{"formula": "Pb2Ru2Sr", "sg": "I4/mmm", "xc": "TM", "volume [A^3/atom]": 24.0}
{"formula": "TiCu2SeTe2", "sg": "Cmc2_1", "xc": "GGA-PBEsol", "volume [A^3/atom]": 20.4}
{"formula": "IBr3", "sg": "P-1", "case": "at 4 GPa", "xc": "HSE06+D3", "computed direct band gap [eV]": 1.827, "hole effective mass (harmonic mean over directions) [m₀]": 1.614}
{"formula": "Al3In2Sc2As7", "sg": "Cm", "xc": "r²SCAN", "average of the 6 shortest interatomic distances from the As site [Å]": 2.735}
{"formula": "NbTiPbBaO6", "sg": "I4/mmm", "xc": "GGA-PBEsol", "N(E) within ~0.4 eV of EF [states/eV per atom]": 0.231}
{"formula": "CsCl-type GaIr", "sg": "Pm-3m", "xc": "WC", "remark": "doubtful: it includes the strain energy of another functional's geometry", "energy per atom referenced to the Pnma structure [meV per atom]": -106.3}
{"formula": "GaCoRuV", "sg": "P4mm", "xc": "GGA-PBEsol", "polycrystalline longitudinal sound velocity [km s⁻¹]": 5.635, "speed of sound (shear waves, polycrystal) [km s⁻¹]": 2.893, "Debye temperature from elastic constants [K]": 416.6}
{"formula": "HgFe4Ta", "sg": "F-43m", "case": "on the lattice of TaFe4Zn", "xc": "PBEsol+DMFT", "max. long-lived d moment (PM state) [μ_B]": 1.047, "largest instantaneous d-shell magnetic moment [μ_B]": 2.006, "quasiparticle mass enhancement": 2.516}
{"formula": "Pt6IrFe", "sg": "I4/mmm", "xc": "SevenNet-0 (machine-learned potential)", "formation energy per atom [eV atom⁻¹]": 0.01}
{"formula": "AsSb2Te4", "sg": "R-3m", "xc": "rVV10", "N(E) within ~0.2 eV of EF [states/eV per atom]": 0.569, "modulus of rigidity (Hill average) [GPa]": 6.49, "VRH Young's modulus [GPa]": 18.44, "elastic stiffness c11 [GPa]": 51.72, "elastic stiffness c12 [GPa]": 45.73, "elastic stiffness c13 [GPa]": 28.46}
{"formula": "CrNb6", "sg": "C2/m", "xc": "r²SCAN", "average of the 8 shortest interatomic distances from the Cr site [Å]": 2.719}
{"formula": "Pt2ZrSe5Te", "sg": "Cm", "xc": "BEEF-vdW", "remark": "doubtful: it includes the strain energy of another functional's geometry", "formation energy per atom [eV atom⁻¹]": -0.57}
{"formula": "Ni2Se3", "sg": "Cmcm", "xc": "r2SCAN+rVV10", "density [g/cc]": 5.808, "mean distance to the closest neighbouring atom [Å]": 2.307, "cell parameter a [Å]": 5.911, "lattice parameter b [Å]": 12.82, "c-axis length [Å]": 5.347, "average of the 4 shortest interatomic distances from the Ni site [Å]": 2.326}
{"formula": "Na2IrF6", "sg": "P-31m", "case": "at 7.5 GPa", "xc": "r2SCAN+rVV10", "remark": "doubtful: the run may have ended in a false, metastable or unconverged electronic or spin state", "N(E) within ~0.2 eV of EF [states/eV per atom]": 0.671, "spin polarization around the Fermi energy [%]": -99.61, "largest atomic spin magnetic moment [μ_B]": 0.575}
{"formula": "CuLuO2", "sg": "P6_3/mmc", "xc": "WC", "formation energy per atom [eV atom⁻¹]": -2.36}
{"formula": "PuO", "sg": "R-3m", "case": "+1.6% uniaxial strain along [1-100]", "xc": "MACE-MPA-0 (machine-learned potential)", "remark": "doubtful", "strain energy per atom [meV per atom]": 1.860, "uniaxial stress (tension positive) [GPa]": 2.476}
{"formula": "AlMn3Te6", "sg": "Pm", "xc": "r²SCAN", "remark": "doubtful: it includes the strain energy of another functional's geometry", "formation energy per atom [eV atom⁻¹]": -0.39}
{"formula": "ordered Mg0.5Hg0.5PbAs2", "sg": "I-4", "xc": "r²SCAN", "density [g/cc]": 6.571, "mean distance to the closest neighbouring atom [Å]": 2.651, "cell parameter a [Å]": 6.193, "c-axis length [Å]": 12.37, "average of the 4 shortest interatomic distances from the Pb site [Å]": 2.723}
{"formula": "C8H7SbTe2", "sg": "P21", "case": "-1.5% biaxial strain in the (001) plane", "xc": "rVV10", "volume [A^3/atom]": 14.0}
{"formula": "Al3AgTi", "sg": "P3m1", "case": "at 10 GPa", "xc": "LAK", "N(E) within ~0.2 eV of EF [states/eV per atom]": 0.525}
{"formula": "VHfO4", "sg": "C2/m", "case": "+1.6% biaxial strain in the (001) plane", "xc": "GGA-PBEsol", "remark": "doubtful: the gap is so narrow that the bands may be inverted", "hole effective mass (harmonic mean over directions) [m₀]": 4.038}
{"formula": "Cr2Mo3", "sg": "P4/mmm", "xc": "mBEEF", "formation energy per atom [eV atom⁻¹]": 0.16}
{"formula": "AgSr2Sb", "sg": "Fm-3m", "xc": "r²SCAN", "density [g/cc]": 5.366, "mean distance to the closest neighbouring atom [Å]": 3.439, "cell parameter a [Å]": 7.943, "average of the 8 shortest interatomic distances from the Ag site [Å]": 3.439}
{"formula": "Ca2HfSe4", "sg": "P21/m", "xc": "GGA-PBEsol", "volume [A^3/atom]": 27.0}